First-principles data

CoCu2 (P-3m1) / PBEsol / formation energy: 0.10 eV per atom
GeSiO4 (P21/c), neutral Si-on-Ge antisite, 36-atom cell, from the pure elements / PBE / formation energy: -2.91 eV
BC2N (Pmm2), neutral B vacancy (V_B), 32-atom cell, chemical potentials of the pure elements / PBE (remark: doubtful: it includes the strain energy of another functional's geometry) / formation energy: 5.60 eV
2H-AgAlO2, N atom occupying an O lattice site (N_O), 1 of 16 replaced / PBEsol (remark: doubtful: the moment doesn't fit the electron count, so bands are partly filled on this k-mesh) / net spin moment of the cell: 0.688 μB / largest spin moment on one atom: 0.130 μB